Within TM, the (110) face of LaInPo2 (space group Amm2, no. 38) (slab thickness = 9.7 Å) is found to have a valence band maximum below the vacuum level of 3.65 eV.
Within GGA-PBEsol, a Ga substitutional on Cd (site 4 of 5) in ordered Cd0.875Hg0.125S0.875Se0.125 (space group Cm, no. 8) (on 1 of 14 sublattice sites) is found to have an energy of substitution of 0.63 eV.
Within TASK, a Ga substitutional on Ni (site 1 of 2) in alpha-nickel molybdate (on 1 of 4 sublattice sites) is found to have a cell spin magnetic moment of 4.986 μ_B and a maximum spin magnetic moment on a single atom of 1.662 μ_B.
Within vdW-DF-C09, Zr4MnRh3 (space group P4/mmm, no. 123) is found to have a DOS near E_F (about ±0.4 eV) of 0.793 states/eV per atom.
Within r²SCAN, a neutral interstitial O atom in WSi4C5 (space group R3m, no. 160) (supercell size: 40 atoms) is found to have a DOS near E_F (about ±0.4 eV) of 0.137 states/eV per atom.
A Se substitutional on O (next to 1 Mo) in VMoO5 (vanadyl molybdate) (space group Cm, no. 8) (on 1 of 20 sublattice sites) was studied in HSE, where its DOS near E_F (about ±0.4 eV) equals 0.166 states/eV per atom.
A neutral O vacancy (next to 2 Fe and 1 Hf) in PbFe2HfO6 (space group Amm2, no. 38) (supercell size: 30 atoms) was studied in r²SCAN (remark: not the ground state), where its cell spin magnetic moment equals 28 μ_B and its maximum spin magnetic moment on a single atom equals 4.029 μ_B.
Within HSE, ordered MgTa2Se1.5S2.5 (space group Pm, no. 6) is found to have a calculated energy gap of 0.73 eV.
A neutral Hg-on-Mg antisite in MgHgSe2 (space group I-42d) (32-atom cell, from the pure elements) was studied in MACE-MPA-0 (machine-learned potential), where its energy of formation equals 2.13 eV.
BaZn2AlGa4 (space group Immm, no. 71) was studied in HSEsol, where its calculated energy gap equals 0.00 eV.
Fe substituting for Zn in Ag2ZnI4 (space group Pmn21) (1 in 4) was studied in SevenNet-0 (machine-learned potential), where its energy of substitution equals 1.43 eV.
The (100) face of V5Ru2Fe (space group I4/mmm, no. 139) (slab thickness = 10.3 Å) was studied in HSE, where its calculated energy gap equals 0.00 eV.
Within SCAN+rVV10, a two-dimensional crystal of HfNAt (space group Pmmn, no. 59) (1L) (remark: doubtful) is found to have a reciprocal of the direction-averaged inverse hole effective mass of 0.233 m_e.
Within PBEsol+DMFT, the (010) surface of Sc3Ir2Co (space group Cmmm) (13.4 Å film) is found to have a highest long-lived on-site d-electron moment in the paramagnetic (PM) phase of 0.779 μ_B, a largest instantaneous d-electron local moment of 1.546 μ_B and a QP mass enhancement of 1.564.
Ru3Co3Ni2Al4 (space group P2/m, no. 10) was studied in GGA-PBEsol, where its DOS near E_F (about ±0.4 eV) equals 0.981 states/eV per atom, its spin polarization near E_F equals -7.10 % and its maximum spin magnetic moment on a single atom equals 0.778 μ_B.
The (11-20) face of Au3Zn (space group P-6m2, no. 187) (slab thickness = 5.8 Å) was studied in HSEsol (remark: doubtful: it includes the strain energy of another functional's geometry), where its surface energy σ equals 1.10 J m⁻².
Within PET-OMAD-S+D3(BJ) (machine-learned potential), As substituting for Te in LuAgTe2 (space group P-3m1) (1 in 18) is found to have an energy of substitution of 0.47 eV.
Within r²SCAN, the (010) face of ordered GeS0.5Te0.5 (space group P21/m, no. 11) (slab thickness = 6.0 Å) is found to have a surface energy σ of 0.29 J m⁻².
Within r²SCAN, a neutral As interstitial in NpAs2 (space group P4/nmm) (24-atom cell, Np-rich) is found to have an energy of formation of 2.56 eV.
Within vdW-DF-cx, SrCaSe4 (space group P4/nbm) is found to have an E_form of -1.49 eV atom⁻¹.
Within optB88-vdW, Sc2Pt5Ge (space group Pbam, no. 55) is found to have a DOS near E_F (about ±0.4 eV) of 0.584 states/eV per atom.
V4SnC2Se (space group P-6m2, no. 187) was studied in r²SCAN, where its DOS near E_F (about ±0.2 eV) equals 0.661 states/eV per atom.
Within MACE-MPA-0 (machine-learned potential), Ag3AuHg2O8 (space group P-1, no. 2) is found to have an atomic volume of 13.7 Å³/atom.
Within optB88-vdW, the (110) surface of Hf2MnRh (space group P4/mmm) (6.7 Å film) is found to have a net spin moment of 0.31 μB per atom.